Hg3Cd3S2Te4 (space group Pm), neutral Te vacancy (site 2 of 4), calculated in a cell of 24 atoms by DFT-HSE06 => calculated widest band gap in the vicinity of the Fermi level 0.715 eV, calculated energy of the lowest unoccupied state relative to the highest occupied state 0.715 eV